Calculated properties

Calculations on a Zn atom (bonded to 4 O; 3.82 Å from the defect) at interstitial H (charge -1; as a hydroxyl; nearest metals Zn at 2.6 Å, Zn at 2.7 Å, In at 2.7 Å, In at 2.9 Å and Zn at 3.4 Å) in amorphous InGaZnO4 with LAK on r2SCAN geometries (remark: such values missed their lab check; a learned potential made the glass; it may ionize in a larger cell; metals trap two of the electrons, and in HSE06 such forms are almost never as stable as charge +1) yield a ⁶⁷Zn quadrupolar coupling constant C_Q of 19.3 MHz.

Calculations on a Zn atom (neighbours O at 1.92, 1.94, 1.99 and 2.10 Å; nearest metal In at 3.04 Å; 2.48 Å from the defect) at interstitial H (charge +1; as a hydroxyl; nearest metals Zn at 2.5 Å, Zn at 2.6 Å, In at 2.8 Å, Zn at 2.9 Å and Zn at 3.0 Å) in amorphous In-Ga-Zn-O (In:Ga:Zn = 2:1:2) with DFT-r2SCAN (remark: such values missed their lab check; a learned potential made the glass) yield a ⁶⁷Zn quadrupolar coupling constant C_Q of 23.6 MHz and a quadrupolar asymmetry of 0.43.